PBE0-D3(BJ) on r²SCAN+rVV10 geometries run on a-Si₂N₂O, reaction Si-O + CH3OH → Si-OCH3 + H-O of one molecule with one Si-O bond, one site selected for a low-lying transition state and product, d(Si–O) = 1.63 Å, ∠Si–O–Si = 120°, attacked Si with 3 O and 1 N neighbors, leaving O with 2 Si (remark: the same calculation in r2SCAN+rVV10 missed its lab check on reaction energies; a learned potential made the glass; the attacked bond doesn't fully break) finished: product-state energy with the free molecule plus empty glass as the zero of energy (negative = more stable) = -0.67 eV
B3LYP-D4/C-PCM run on intermediate in the aqueous oxidation of Si(OH)₃-Ge(SiH₃)₃ (a cluster model of SiGe) by H₂O₂ at the Si-Ge bond, 3 further explicit waters, etchant at 1 mol/L, multistep oxidation; at this point: adduct finished: internuclear distance of the scissile Si–Ge bond to the leaving group = 2.434 Å
HSE06 on r²SCAN geometries run on non-crystalline In–Ga–Zn oxide with [In]:[Ga]:[Zn] = 2:1:1, In atom (bonded to 5 O; to 6 O without the defect; 3.51 Å from the defect) at an O vacancy holding one H (charge +1; as H on metal; the missing O was bonded to 3 In; nearest metals In at 1.9 Å, In at 2.1 Å, In at 2.3 Å, In at 3.1 Å and Ga at 3.3 Å) (remark: such values missed their lab check, which had only other elements; a learned potential made the glass; the sign means little, as η is near 1) finished: ¹¹⁵In NMR quadrupolar coupling parameter C_Q = 156 MHz
HISS run on N vacancy with added 2 H near the interface of pseudomorphic Al0.25Ga0.75N on GaN(0001), 1.0 Å into the Al0.25Ga0.75N from interface 1, the Ga face, (0001), of GaN against Al0.25Ga0.75N (remark: one site in one model; not checked against measurements) finished: binding energy relative to 2 free H atoms (positive if bound), Fermi level at mid-gap of GaN = 4.31 eV, dissociation energy into 2 free H atoms, Fermi level at the CBM of GaN = 3.97 eV
r²SCAN+rVV10 run on α-PdCl₂ (110) surface, reaction Pd* + 2 Cl* + PEt3(g) → Pd vacancy + PdCl2(PEt3)(g) at a top Pd atom (originally bonded to 4 Cl), 1.55 nm^2 surface supercell (remark: not checked against measurements) finished: overall reaction energy, normalised to the number of atoms removed = 1.80 eV
LAK on r²SCAN geometries run on MgZnO2 (Pmc21) with H on 3.12% of the O sites (1.3×10²¹ cm⁻³), ordered alloy, periodic array of neutral dopants, site beside 2 Mg and 2 Zn, at the undoped r2SCAN lattice, site symmetry m, no spin-orbit coupling (remark: the same calculation in HSE06 missed its lab check; another form is close in energy, and other methods may prefer it) finished: rigid-band optical effective mass of the undoped host along the a axis at the same electron density = 0.496 m0, optical (conductivity) effective mass of electrons in the b direction (undoped host, RBA, same carrier density) = 0.514 m0, optical effective mass for E ∥ c (pure host, rigid bands, equal electron count) = 0.505 m0
rev-vdW-DF2 run on CH₂CH* → CH₂C* + H* on Si-terminated HfSi(210) (b < c < a) finished: dTS(C-H), breaking bond = 1.73 Å, ν‡ (magnitude of the imaginary frequency, fixed slab) = 971 cm-1, net Bader charge of the adsorbate at the transition state = -1.61 e, ZPE correction to Ea,fwd = -0.13 eV
RPBE-D3//r²SCAN+rVV10 run on InMe3 adsorbed on hydroxylated MgO(111), with 13.1 bridging OH per nm², not dissociated, surface concentration 1.09E14 cm-2 (remark: not checked against measurements) finished: E_ads (negative for stable adsorption) = -1.18 eV
HSE06-D3(BJ)//r²SCAN+rVV10 run on α-cristobalite SiO2(101) with 4.9 single silanols per nm², etch step (*O)3Si(CH3) + CF3(g) → (*O)3Si(CH2•) + CHF3(g) (CF3• taking H), 1.63 nm² cell (remark: this method missed its lab check on barriers; a barrierless path may exist; semilocal DFT tends to lower or remove radicals' barriers) finished: barrier height ΔE‡ above the adsorbed pre-reaction complex = 0.57 eV, ΔE‡ measured from the separated reactants = 0.37 eV, reverse activation energy relative to the adsorbed products = 0.70 eV, overall barrier height (greatest energy of any state above any preceding one, desorption steps included) = 0.57 eV
DFT-LDA run on Ruddlesden-Popper Sr₅Ti₄O₁₃ in which La occupies 1 of the Sr sites and Al occupies 1 of the Ti sites in each 2-formula-unit cell, minimum-energy arrangement found, unstressed, SG C2, Ruddlesden-Popper parent axes a ≤ b, single domain, T = 0 K, fixed strain (remark: the same calculation in r2SCAN+rVV10 missed its lab check; a very soft mode makes the permittivity uncertain along one axis; functionals disagree on whether it's polar; the cell is polar, so this may be a frozen ferroelectric's response; its symmetry isn't settled) finished: orientationally averaged static dielectric constant = 100, zero-frequency relative permittivity along a = 163, b-axis static k value = 104, εc(0) = 33.2
transition-state theory on r²SCAN+rVV10 run on a-GeSe₂, reaction Ge-Se + HBr → Ge-Br + H-Se of one molecule with one Ge-Se bond, attack at the Ge of one GeSe2 unit, 2.44 Å bond picked for low final-state energy, leaving Se shared by 2 Ge with a bridging angle of 94° (remark: not checked against measurements; a learned potential made the glass; leaves out any barrier to the bond's final parting; no tunnelling or back reaction) finished: decadic logarithm of the kinetic prefactor in s⁻¹ with the zero-point vibrational term at 900 °C = 12.8
GGA-PBEsol run on Cu in place of an interfacial Ru atom in the RuAl(110)/Ti(0001) coincidence cell, one impurity atom per 1.26 nm², near-coincidence match of 10:18 surface cells, in-plane rotation 5.3°, misfit accommodated by straining the titanium -2.2% and -4.2% (remark: the same calculation in r2SCAN missed its lab check; an idealized interface, with no sites tried inside the Ti; the conductor would break within itself first) finished: Rice-Wang change in work of separation per solute atom, solute on the RuAl fracture surface (negative if embrittling) = -0.68 eV